DFT results

| Compound | Case | Method | Remark | Result |
|---|---|---|---|---|
| polar o-Hf₀.₅Zr₀.₅O₂ with 6.25% of the cations replaced by La and 1.56% of the O sites left vacant as compensation | (001) film, biaxial strain ε = -1%, one quasi-random cation arrangement in a Hf₁₅Zr₁₅La₂O₆₃ cell | r2SCAN+rVV10 | - | average Bader charge of La 2.13 e; average Bader charge of Hf 2.72 e; average Bader charge of Zr 2.68 e; average Bader charge of O -1.35 e |
| La-doped m-ZrO₂ (P21/c), 6.25 cat% La, with 1.56% compensating O vacancies | in-plane lattice fixed to the polar phase's (111) plane at 0% biaxial strain, most stable orientation of this phase, one Zr₃₀La₂O₆₃ special quasirandom structure | r2SCAN+rVV10 | the monoclinic phase is strongly distorted | average Bader charge of La 2.12 e; average Bader charge of Zr 2.67 e; average Bader charge of O -1.34 e |